r²SCAN+rVV10 gives tetragonal Ga2TeS2 (I41md) an average volume per atom of 25.4 Å³ per atom. r2SCAN meta-GGA predicts that the (211) surface of FeB-type TiSi (Pnma) has a surface energy per unit area of 1.85 J/m². Experiment gives ZrO2 (P21/c) a thermal conductivity of 7.1 W/(m K) (monoclinic, ceramic, 298 K, undoped). HSE06 hybrid DFT predicts that monoclinic zirconium(IV) oxide has a lattice thermal conductivity κ_a at 300 K (Boltzmann transport, HSE06 hybrid functional) of 10.28 W/(m·K), a κ_L along b at 300 K (BTE, HSE06) of 11.21 W/(m·K), a lattice thermal cond. κ_latt ∥ c (T = 300 K, HSE06, Boltzmann eq.) of 9.19 W/(m·K), a phonon mean-free-path at a normalised accumulated thermal conductivity of 0.5 at 300 K (Peierls–Boltzmann equation, HSE06) of 25.6 nm, a directionally averaged lattice thermal conductivity κ_L of the isotopically pure crystal at 300 K from the HSE06 phonon BTE of 10.40 W/(m·K) and a HSE06-BTE ratio of four-phonon to total scattering for heat-conducting modes at T = 300 K of 4.1 %. DD-RSH-CAM with spin-orbit coupling predicts that monoclinic MgZn2Se3 (Cc) has a theoretical DD-RSH-CAM minimum direct gap minus fundamental gap of 0.00 eV. r2SCAN meta-GGA predicts that CuInSnS4 thiospinel (Imma) has a κ_L along the highest-κ direction at 300 K (r2SCAN, BTE) of 4.39 W/(m·K). r2SCAN meta-GGA predicts that orthorhombic Sr2Ga2O5 (Pbca) has a phonon mean free path at which the normalized cumulative κ_L reaches 0.5 (BTE with r2SCAN, T = 300 K) of 35.8 nm and a relative weight of four-phonon processes in the scattering of heat-conducting phonons at 300 K (r2SCAN Boltzmann transport) of 12.3 %. phonons alone in PBEsol, at 300 K predicts that orthorhombic ScTi3N4 (Cmmm) has an electron MFP at 300 K of 4.9 nm. r²SCAN+rVV10 gives rhombohedral Sn3Te4 (R-3m) a phonon mean free path at which the normalized cumulative κ_L reaches 0.5 (BTE with r2SCAN, T = 300 K) of 18.4 nm. r2SCAN meta-GGA predicts that a (0001)-oriented trigonal Ti3Pt2Zn surface (P-3m1) has a work function of 4.41 eV. r²SCAN+rVV10 predicts that tetragonal Ca4SiAs (I4mm) has an E_f of -0.77 eV atom⁻¹. r²SCAN+U predicts that monoclinic Zn2MnTa2O8 (C2/c) has a largest atom-resolved magnetic moment of 4.24 μ_B, a net magnetization of 0.00 T and an energy change from FM to the most stable non-FM ordering of -5 meV per magnetic atom. r2SCAN meta-GGA gives a (201)-oriented orthorhombic Sc4CS2 surface (Cmmm) a work function of 2.82 eV. a photodiode's simulation (drift-diffusion, with HSE06's gap and AMSET on r²SCAN's bands) gives Tl2Sn2S5 (C2/c) a PD bandwidth of 0.69 GHz, a bandwidth-efficiency product of 0.69 GHz, a photocurrent density at saturation of 78.5 A/cm² and a quantum efficiency η at λ = 355 nm of 100 %. ensemble Monte Carlo (on r²SCAN's valleys corrected by HSE06) predicts that AgZn2GaSe4 (I-42m) has an average electron velocity over the first 50 nm at 100 kV/cm of 3.74 10⁷ cm/s and an electron drift velocity at 100 kV/cm of 0.70 10⁷ cm/s. HSE06 with spin-orbit coupling gives monoclinic thorium titanate (C2/c) a theoretical electronic band gap of 4.88 eV. As measured, Cu3Al (bcc, Im-3m) has a Young's modulus of 81.4 GPa (polycrystal, 873 K). r2SCAN meta-GGA predicts that γ′-Cu3Al has a modulus of elasticity in shear of 53 GPa and a tensile modulus of 143 GPa.